{"compound": "VRh₂Pt", "space_group": "P4/mmm, no. 123", "method": "DFT (PBEsol)", "electrical resistivity at 300 K [μΩ·cm]": 18}
{"compound": "YAuIn5", "space_group": "P4/mmm", "method": "r2SCAN meta-GGA", "electrical resistivity at 300 K [μΩ·cm]": 22}
{"compound": "Ru₂Ni", "space_group": "P3̄m1, no. 164", "system": "+1.6% biaxial strain parallel to (0001)", "method": "r2SCAN meta-GGA", "electrical resistivity at 300 K [μΩ·cm]": 20}
{"compound": "ScTiW₄", "space_group": "F4̄3m, no. 216", "method": "r2SCAN meta-GGA", "electrical resistivity at 300 K [μΩ·cm]": 18}
{"compound": "Mg₃PtZn₃Ge₂", "space_group": "P6̄2m, no. 189", "method": "DFT (PBEsol)", "electrical resistivity at 300 K [μΩ·cm]": 14}
{"compound": "Zr2GaP", "space_group": "R-3m", "method": "r2SCAN meta-GGA", "remark": "doubtful", "electrical resistivity at 300 K [μΩ·cm]": 38}
{"compound": "Hf2Ti3Rh", "space_group": "R-3m", "method": "DFT (PBEsol)", "electrical resistivity at 300 K [μΩ·cm]": 73}
{"compound": "Sc2TiN2", "space_group": "Immm", "system": "on the lattice of Sc2ZrN2", "method": "DFT (PBEsol)", "electrical resistivity at 300 K [μΩ·cm]": 40}
{"compound": "Ni6In2C", "space_group": "Fm-3m", "method": "DFT (PBEsol)", "electrical resistivity at 300 K [μΩ·cm]": 18}
{"compound": "Pt₃Rh", "space_group": "Cmmm, no. 65", "method": "r2SCAN meta-GGA", "electrical resistivity at 300 K [μΩ·cm]": 12}
{"compound": "HfPdNi2Ge2", "space_group": "P4mm", "system": "+2% biaxial strain in the (001) plane", "method": "r2SCAN meta-GGA", "electrical resistivity at 300 K [μΩ·cm]": 67}
{"compound": "Zn", "space_group": "C2/m, no. 12", "method": "r2SCAN meta-GGA", "electrical resistivity at 300 K [μΩ·cm]": 9, "lab value": "Zn (P63/mmc): resistivity = 5.9 μΩ cm (298 K)"}
{"compound": "TaMoCN", "space_group": "P-3m1", "method": "DFT (PBEsol)", "electrical resistivity at 300 K [μΩ·cm]": 26}
{"compound": "Sc₂TeS", "space_group": "P6₃/mmc, no. 194", "system": "-2.4% biaxial strain parallel to (0001)", "method": "r2SCAN meta-GGA", "electrical resistivity at 300 K [μΩ·cm]": 27}
{"compound": "TiTaW₆", "space_group": "Amm2, no. 38", "method": "r2SCAN meta-GGA", "electrical resistivity at 300 K [μΩ·cm]": 6}
{"compound": "RbCu₄S₃", "space_group": "P4/mmm, no. 123", "method": "r2SCAN meta-GGA", "remark": "doubtful", "electrical resistivity at 300 K [μΩ·cm]": 85}